First-principles data

At the r2SCAN meta-GGA level, Na3SeO4H in P-43m, #215 shows a ΔH_f of -1.2 eV per atom.
According to r2SCAN+D3(BJ), PtNO2F6 in Cmmm, #65 has a ΔH_f of -1.1 eV per atom.
According to RPA@PBEsol, CrFeCoSn in F-43m, #216 (remark: doubtful: it includes the strain energy of another functional's geometry) has a ΔH_f of 0.1 eV per atom.
At the optB86b-vdW level, FrLuSe2 in P63/mmc, #194 (remark: doubtful: it includes the strain energy of another functional's geometry) shows a ΔH_f of -1.7 eV per atom.
At the TM level, ordered Ge0.25Sn0.75O2 in Pmmm, #47 (remark: doubtful: it includes the strain energy of another functional's geometry) shows a ΔH_f of -1.8 eV per atom.
According to PET-MAD-S 1.6+D3(BJ) (machine-learned potential), LiCd2InTe2Se2 in Fmm2 has a ΔH_f of -0.8 eV per atom.
At the DFT-LDA level, LaSc2Ga2N5 in R-3m, #166 (remark: doubtful: it includes the strain energy of another functional's geometry) shows a ΔH_f of -1.2 eV per atom.
At the DFT (PBEsol) level, Pd2Pt2Al in C2/m, #12 shows a ΔH_f of -0.5 eV per atom.